{"compound": "isolated platinum adatom at a B step on Pt(111)", "method": "GGA-PBEsol", "energy change on moving from the terrace to the foot of the step [eV]": -0.984}
{"compound": "polar orthorhombic Hf0.5Zr0.5O2 (space group 29) with cation-site Gd at 12.5% and compensating O vacancies on 3.12% of the O sublattice", "system": "(001) film, -2% biaxial strain, Hf14Zr14Gd4O62 SQS cell, single domain, axis 1 = long axis, axis 3 ∥ P (fluorite reference)", "method": "DFT-LDA", "remark": "not checked against measurements", "elastic constant C11 [GPa]": 386, "elastic constant C22 [GPa]": 397, "elastic constant C33 [GPa]": 424, "elastic constant C23 [GPa]": 162, "elastic constant C13 [GPa]": 152, "elastic constant C12 [GPa]": 206}
{"compound": "tetragonal BaTiO3", "space_group": "P4mm", "system": "interstitial zinc (Zn_{i})", "method": "DD-RSH-CAM", "remark": "the perfect host is probably unstable at 0 K; a lower state may be missing; this method missed its lab check", "transition level ε(2+/1+) measured from the VBM [eV]": 3.86, "transition level ε(2+/1+) measured down from the CBM [eV]": 0.48}
{"compound": "Si3N4", "system": "N primary knock-on atom (PKA), beta-Si3N4 lattice, 182 atoms, 0 K, site with 3 Si nearest neighbours and on no triad axis, knock-on direction ca. 3° from antiparallel to one outgoing bond vector, at 54° to an outgoing bond vector and 93° to the c axis, extrapolating to pass 0.2 Å from an N site after 4.2 Å, single run at recoil energy 20.6 eV", "method": "HSE06 on r2SCAN geometries", "remark": "not checked against measurements", "trajectory maximum of E_pot − E_pot(perfect crystal) [eV]": 16.47}
{"compound": "gaseous CF3OCF=CF2", "system": "name: perfluoro(methyl vinyl ether)", "method": "PBE0-D3(BJ)//ωB97X-D3(BJ)", "remark": "not checked against measurements", "E(neutral) − E(anion) at the anion's equilibrium geometry [eV]": 2.27}
{"compound": "single Ru adatom at a close-packed step on the W(110) surface", "method": "r2SCAN+rVV10", "remark": "the slab's magnetism may be an artefact", "energy change on moving from the terrace to the foot of the step [eV]": -0.109}
{"compound": "the reaction CH3OH* → CH3O* + H* on Al/Ir-terminated IrAl(110)", "method": "harmonic transition-state theory on r2SCAN+rVV10//rev-vdW-DF2", "remark": "the same calculation in rev-vdW-DF2 missed its lab check on barriers", "log10 of the forward rate coefficient in s⁻¹ at 200 °C": 8.9, "log10 of the forward rate coefficient in s⁻¹ at 300 °C": 9.6, "log10 of the forward rate coefficient in s⁻¹ at 400 °C": 10.1, "common logarithm of the rate constant of the back reaction in s⁻¹ per site, at 300 °C and unit coverages": 1.8, "base-10 logarithm of the reactive sticking coefficient at 300 °C": -0.1}
{"compound": "amorphous SiO2 surface with an OH density of 4.1 nm⁻²", "system": "reaction Ru(tmm)(CO)3 → Ru(tmm)(CO)2* + CO (Ru(tmm)(CO)3 = tricarbonyl(trimethylenemethane)ruthenium), 1.45 nm² supercell, gas pressure 10 Pa", "method": "transition-state theory on r2SCAN+rVV10", "remark": "this method missed its lab check on sticking probabilities; one patch of a glass that a learned potential made; the adsorbed and transition states count from slightly different forms of the surface; the saddle may be that of another motion; the slab has a lower form; with estimated vibrations", "log10 of the prefactor of the reaction from the adsorbed state in s⁻¹ at 250 °C": 12.0, "log10(k/s⁻¹) from the adsorbed state at 250 °C": -5.6}
{"compound": "unsupported (110) slab of rutile TiO2 (space group P42/mnm) containing 4 cation layers", "system": "no adsorbates", "method": "one-shot HSE06 on r2SCAN+rVV10 orbitals and geometries", "remark": "not checked against measurements; one-shot gaps come out too wide in this compound; the k-mesh can miss a band edge", "bulk-referenced electron affinity (average of the two surfaces) [eV]": 4.34}
{"compound": "indium zinc oxide (amorphous, 1 In per 5 Zn)", "system": "O atom (bonded to 2 In and 3 Zn; to 1 In and 3 Zn without the defect; 2.94 Å from the defect) at an O vacancy (charge 0; the missing O was bonded to 3 In; nearest metals In at 1.8 Å, In at 1.9 Å, In at 2.3 Å, Zn at 3.1 Å and Zn at 3.2 Å)", "method": "r²SCAN", "remark": "such values missed their lab check; a learned potential made the glass", "electric quadrupole coupling constant C_Q of the O-17 nucleus [MHz]": 2.16, "electric field gradient asymmetry parameter": 0.29}
{"compound": "a-HfO2/a-In2O3 interface with a nearby oxygen vacancy", "system": "0.6 Å into the amorphous In2O3 from interface 1, total charge +2, reaction: H in the O vacancy + H on a nearby anion → the vacancy + H2", "method": "HSE06 + transition-state theory with a kT/h prefactor", "remark": "one path at one site in one model; not checked against measurements", "common logarithm of the zero-point-corrected back-reaction rate in s⁻¹ at 125 °C": 10.5, "common logarithm of the zero-point-corrected back-reaction rate in s⁻¹ at 400 °C": 11.7}
{"compound": "bare Mo(110)", "system": "MoO2Cl2 adsorbed on a full inhibitor layer of acetic acid (bound by AcOH → C2H3O* + O* + ½ H2; 3.9 per nm²), less one molecule per cell,, 1.54 nm² cell", "method": "transition-state theory on r2SCAN+rVV10", "remark": "not checked against measurements; with estimated vibrations", "Ea(molecular desorption, 400 °C) in the Arrhenius rate law [eV]": 2.55, "log10 of the prefactor of molecular desorption in s⁻¹ at 400 °C": 18.2, "log10(k_des/s⁻¹) for molecular desorption at 250 °C": -6.5, "log10(k_des/s⁻¹) for molecular desorption at 400 °C": -1.0, "log10(k_des/s⁻¹) for molecular desorption at 550 °C": 2.5}